* gas-phase bond fission of S(O)H yielding SO + H: CCSD(T)//ωB97X-D3(BJ) (remark: not checked against measurements) ΔE_diss(0 K) 2.45 eV
* the gas-phase dissociation BF2I → BF2 + I: r2SCAN-D4//ωB97X-D3(BJ) (remark: not checked against measurements) ΔE_diss(0 K) 3.44 eV
* the gas-phase dissociation Mn(O2CH) → Mn + O2CH: PBE0-D3(BJ)//ωB97X-D3(BJ) (remark: not checked against measurements) ΔE_diss(0 K) 3.86 eV
* gas-phase dissociation InBr3(NHMe2) → InBr3 + HNMe2: B2GP-PLYP-D3(BJ)//ωB97X-D3(BJ) (remark: not checked against measurements) ΔE_diss(0 K) 1.49 eV
* reaction RuO(g) → Ru(g) + O(g): ωB97M-V//ωB97X-D3(BJ) (remark: not checked against measurements; an atom's spin-orbit lowering may be too small) ΔE_diss(0 K) 4.66 eV
* gas-phase bond fission of SnHCl3 yielding SnHCl2 + Cl: ωB97M-V//ωB97X-D3(BJ) (remark: not checked against measurements) ΔE_diss(0 K) 3.74 eV
* gas-phase dissociation HNEt2 → CH3CH2NHCH2CH2 + H, parent molecule: diethylamine: B2GP-PLYP-D3(BJ)//ωB97X-D3(BJ) (remark: not checked against measurements) ΔE_diss(0 K) 4.22 eV
* gas-phase bond fission of CrOCl4 yielding CrOCl3 + Cl: r2SCAN-D4//ωB97X-D3(BJ) (remark: not checked against measurements) ΔE_diss(0 K) 0.77 eV
* the gas-phase dissociation MoEtCl3 → MoEtCl2 + Cl: ωB97M-V//ωB97X-D3(BJ) (remark: not checked against measurements) ΔE_diss(0 K) 3.70 eV
* gas-phase bond fission of SFBr yielding SBr + F: CCSD(T)//ωB97X-D3(BJ) (remark: not checked against measurements) ΔE_diss(0 K) 3.39 eV
* gas-phase dissociation GaH2(NHtBu) → GaH(NHtBu) + H: CCSD(T)//ωB97X-D3(BJ) (remark: not checked against measurements) ΔE_diss(0 K) 3.49 eV
* gas-phase dissociation SnMeBr2 → SnMeBr + Br: B2GP-PLYP-D3(BJ)//ωB97X-D3(BJ) (remark: not checked against measurements) ΔE_diss(0 K) 1.97 eV